Formula & System & Method & Remark & Total electron-impact ionization cross section at 10 eV [Å²] & Total electron-impact ionization cross section at 12 eV [Å²] & Total electron-impact ionization cross section at 15 eV [Å²] & Total electron-impact ionization cross section at 20 eV [Å²] & Total electron-impact ionization cross section at 30 eV [Å²] & Total electron-impact ionization cross section at 50 eV [Å²] \\
\hline
gaseous nPr & name: propyl radical & binary-encounter-Bethe (BEB) theory on G0W0 levels//ωB97X-D3(BJ) & not checked against measurements & 0.148 & 0.341 & 1.09 & 3.08 & 6.09 & 8.49 \\
gaseous RhH(PF3)3 & name: hydridotris(trifluorophosphine)rhodium & binary-encounter-Bethe (BEB) theory on G0W0 levels//ωB97X-D3(BJ) & not checked against measurements & 0.187 & 0.928 & 2.37 & 5.67 & 12.9 & 20.2 \\
gaseous As(OH)(OiPr)2 & name: hydroxydiisopropoxyarsine & binary-encounter-Bethe (BEB) theory on Hartree-Fock orbitals with an ωB97M-V threshold & not checked against measurements & 0.0398 & 0.304 & 1.61 & 6.15 & 13.7 & 20.6 \\
gaseous SiH2Br & name: bromosilyl radical & binary-encounter-Bethe (BEB) theory on G0W0 levels//ωB97X-D3(BJ) & not checked against measurements & 0.142 & 0.586 & 2.01 & 4.30 & 7.05 & 8.67 \\